LDA gives t-phase ZrO₂ (P42/nmc) doped with 6.25% La (cation-site basis) and 3.12% F (anion-site basis) (0 GPa, Zr₃₀La₂O₆₂F₂ quasirandom supercell, single configuration) (remark: the same calculation in r2SCAN+rVV10 missed its lab check) a mean static permittivity (at fixed strain) of 38.5, a lowest principal static permittivity (at fixed strain) of 22.2, a middle principal static permittivity (at fixed strain) of 46.2 and a highest principal static permittivity (at fixed strain) of 47.1.
PBEsol gives t-phase HfO₂ (space group P42/nmc) with 6.25 cation% Ce (in-plane lattice fixed to the polar phase's (001) plane at -1% biaxial strain, most stable orientation of this phase, one Hf₃₀Ce₂O₆₄ special quasirandom structure) (remark: the same calculation in r2SCAN+rVV10 missed its lab check) a mean static permittivity (at fixed strain) of 61.9, a static permittivity normal to the film (at fixed strain, with its fourfold axis in the film's plane) of 87.5, a lowest principal static permittivity (at fixed strain) of 19.5, a middle principal static permittivity (at fixed strain) of 78.3 and a highest principal static permittivity (at fixed strain) of 87.7.
LDA gives anatase TiO₂ co-doped with 1 Sc and 1 Ta on Ti sites per 16 formula units (lowest arrangement found, stress-free, space group Pmm2, the ideal anatase cell's axes a ≤ b, single domain at 0 K and fixed strain) (remark: the same calculation in r2SCAN+rVV10 missed its lab check) a mean static permittivity of 45.9, a static permittivity along a of 58.7, a static permittivity along b of 54.5 and a static permittivity along c of 24.5.
HSE06 predicts that P42/nmc-phase Hf₀.₅Zr₀.₅O₂ whose cation sites are 18.8% Bi and whose O sites are 4.69% vacant, the vacancies compensating the dopant (0 GPa, Hf₁₃Zr₁₃Bi₆O₆₁ quasirandom supercell, single configuration) (remark: the same calculation in r2SCAN+rVV10 missed its lab check; the tetragonal cell is distorted, and is tetragonal only on average) has a mean static permittivity (at fixed strain) of 39.6, a lowest principal static permittivity (at fixed strain) of 33.0, a middle principal static permittivity (at fixed strain) of 38.1 and a highest principal static permittivity (at fixed strain) of 47.7.
HSE06 gives ZrO₂ in the polar orthorhombic Pca2_1 structure with Ta replacing 12.5% of the cations and 3.12% of the cation sites left empty for charge compensation (0 GPa, Zr₂₇Ta₄O₆₄ quasirandom supercell, single configuration) a mean static permittivity (at fixed strain) of 27.0, a static permittivity along the long axis a (at fixed strain) of 21.9, a static permittivity along b (at fixed strain) of 28.7 and a static permittivity along the polar axis c (at fixed strain) of 30.3.
r2SCAN gives O-deficient, Ba-doped monoclinic ZrO₂ (P21/c), 3.12% of cation sites holding Ba and 1.56% of O sites empty for charge neutrality (in-plane lattice fixed to the polar phase's (111) plane at +1% biaxial strain, most stable orientation of this phase, one Zr₃₁BaO₆₃ special quasirandom structure) (remark: not checked against measurements) a mean static permittivity (at fixed strain) of 21.9, a static permittivity normal to the film (at fixed strain, with its long axis at about 55° to the film's normal, its twofold axis at about 55° to the film's normal and the normal within its obtuse angle) of 23.7, a mean optical permittivity of 5.00, a lowest principal static permittivity (at fixed strain) of 19.1, a middle principal static permittivity (at fixed strain) of 22.7 and a highest principal static permittivity (at fixed strain) of 23.9.
PBEsol predicts that Pca2₁ HfO₂ with Al on 6.25% and Ta on 6.25% of the cation sites (0 GPa, Hf₂₈Al₂Ta₂O₆₄ quasirandom supercell, single configuration) has a mean static permittivity (at fixed strain) of 23.1, a static permittivity along the long axis a (at fixed strain) of 19.8, a static permittivity along b (at fixed strain) of 25.5 and a static permittivity along the polar axis c (at fixed strain) of 24.0.
r2SCAN+rVV10 with PBEsol's Born charges and ε∞ gives perovskite SrTiO3 ((110) film clamped to the lattice of SrIrO3, space group Cc, pseudocubic axes a ≤ b, single domain at 0 K and fixed strain) (remark: this method missed its lab check; a very soft mode makes the permittivity uncertain normal to the film; the cell is polar, so this may be a frozen ferroelectric's response; its symmetry isn't settled; omits the quantum motion that keeps real SrTiO3 non-polar) a mean static permittivity of 680, a static permittivity normal to the film of 560, a static permittivity along a of 1020, a static permittivity along b of 920 and a static permittivity along c of 107.
r2SCAN+rVV10 predicts that t-phase Hf₀.₅Zr₀.₅O₂ (space group P42/nmc) with 12.5 cation% Ce (in-plane lattice fixed to the polar phase's (111) plane at 0% biaxial strain, most stable orientation of this phase, one Hf₁₄Zr₁₄Ce₄O₆₄ special quasirandom structure) (remark: this method missed its lab check; the tetragonal cell is distorted, and is tetragonal only on average) has a mean static permittivity (at fixed strain) of 38.9, a static permittivity normal to the film (at fixed strain, with its fourfold axis at about 55° to the film's normal) of 37.3, a lowest principal static permittivity (at fixed strain) of 22.2, a middle principal static permittivity (at fixed strain) of 45.4 and a highest principal static permittivity (at fixed strain) of 49.0.
PBEsol gives monoclinic (P21/c) ZrO2 with Gd on 6.25% of the cation sites and F on 3.12% of the anion sites (stress-free, one quasi-random Zr30Gd2O62F2 cell) a mean static permittivity (at fixed strain) of 20.3, a lowest principal static permittivity (at fixed strain) of 16.8, a middle principal static permittivity (at fixed strain) of 21.4 and a highest principal static permittivity (at fixed strain) of 22.8.
LDA gives TiO₂ in the rutile structure with Be on 1 of the Ti sites and 1 O site left vacant in 8 formula units (energetically most favorable arrangement found, no external stress, P1 space group, axes of the rutile parent cell with a ≤ b, single-domain fixed-cell response at 0 K) (remark: the same calculation in r2SCAN+rVV10 missed its lab check; the cell is polar, so this may be a frozen ferroelectric's response; undoped rutile TiO2 comes out much too soft) a mean static permittivity of 47.1, a static permittivity along a of 43.4, a static permittivity along b of 46.3 and a static permittivity along c of 51.7.
PBEsol predicts that a (111) SrTiO₃/SrZrO₃ perovskite SL (layers 1 and 1 cation planes thick, unstressed P21/c cell, pseudo-cubic axes ordered a ≤ b ≤ c, one domain at 0 K, strain held fixed) (remark: the same calculation in r2SCAN+rVV10 missed its lab check; omits the quantum motion that keeps real SrTiO3 non-polar) has a mean static permittivity of 77.8, a static permittivity normal to the layers of 71.4, a static permittivity along a of 77.7, a static permittivity along b of 77.8 and a static permittivity along c of 77.8.